First-principles data

ZrNbRe2 [P4/mmm], +3.38% shear strain between [100] and [001] by PBEsol+DMFT → largest long-lived d-shell local moment in the paramagnetic state 0.044 μB, largest instantaneous d-shell magnetic moment 1.689 μB, QP mass enhancement 1.008
Y2CoGa3 [Cm] by PBEsol+DMFT → largest long-lived d-shell local moment in the paramagnetic state 0.323 μB, largest instantaneous d-shell magnetic moment 1.484 μB, QP mass enhancement 1.242
Ni5SiAs [P4/mmm], -1% uniaxial strain along [001] by PBEsol+DMFT → largest long-lived d-shell local moment in the paramagnetic state 0.066 μB, largest instantaneous d-shell magnetic moment 0.997 μB, QP mass enhancement 1.334
PtMn [Pm-3m], on the lattice of NiMn by PBEsol+DMFT → largest long-lived d-shell local moment in the paramagnetic state 3.564 μB, largest instantaneous d-shell magnetic moment 3.714 μB
NbCdGa2 [P4/mmm] by PBEsol+DMFT → largest long-lived d-shell local moment in the paramagnetic state 0.201 μB, largest instantaneous d-shell magnetic moment 1.754 μB, QP mass enhancement 1.118
MgTi2O4 spinel [Fd-3m] by PBEsol+DMFT → largest long-lived d-shell local moment in the paramagnetic state 0.396 μB, largest instantaneous d-shell magnetic moment 1.347 μB, QP mass enhancement 1.731
Ti4IrZn3 [P4/mmm] by PBEsol+DMFT → largest long-lived d-shell local moment in the paramagnetic state 0.196 μB, largest instantaneous d-shell magnetic moment 1.700 μB, QP mass enhancement 1.221
FeNi3 [I4/mmm] by PBEsol+DMFT → largest long-lived d-shell local moment in the paramagnetic state 2.462 μB, largest instantaneous d-shell magnetic moment 2.709 μB
Y2Co2In [Immm] by PBEsol+DMFT → largest long-lived d-shell local moment in the paramagnetic state 0.319 μB, largest instantaneous d-shell magnetic moment 1.486 μB, QP mass enhancement 1.432
inverse Heusler Mn2NiSn by PBEsol+DMFT (remark: not the ground state) → largest long-lived d-shell local moment in the paramagnetic state 3.632 μB, largest instantaneous d-shell magnetic moment 3.763 μB
ZrRu2Sn [Fm-3m] by PBEsol+DMFT → largest long-lived d-shell local moment in the paramagnetic state 0.000 μB, largest instantaneous d-shell magnetic moment 1.438 μB
NbWO4 [Pm] by PBEsol+DMFT → largest long-lived d-shell local moment in the paramagnetic state 0.115 μB, largest instantaneous d-shell magnetic moment 1.494 μB, QP mass enhancement 1.064